Calculated properties

According to r2SCAN+rVV10, the band of the bend of CH bonded to two C and Hf (mixed with the C-C stretch of CH bonded to two C and Hf; the 2nd highest in wavenumber of 5 such; 2 modes per cell) at the reacting site after the step O-Hf(C5H5)(NMe2)(OH)* + H2O → O-Hf(C5H5)(OH)2* + HNMe2 (earlier: HfCp(NMe2)3 binds at O-H and loses NMe2 as HNMe2, then H2O replaces the grafted group's NMe2 with OH, releasing HNMe2) on α-cristobalite SiO2(101) surface with 4.9 single silanol groups per nm² (simulation cell of 1.6 nm²) (remark: not checked against measurements; the product may have lower forms) has an IR band intensity per simulation cell (electric field along the surface normal) of 3.4 km/mol.
At the r2SCAN+rVV10 level, the band of the antisymmetric deformation of GeH3 bonded to Si (mixed with the antisymmetric deformation of GeH3 bonded to Ge; 2 modes per cell) at the reacting site after the step Ge2H6(g) → GeH3* + GeH3* (at two bonded surface atoms (bare Si and bare Ge)) on Si(110) with adsorbed H covering the rest of the surface (simulation cell of 1.3 nm²) (remark: not checked against measurements; the product may have lower forms) shows an IR band intensity per simulation cell (electric field along the surface normal) of 3.3 km/mol.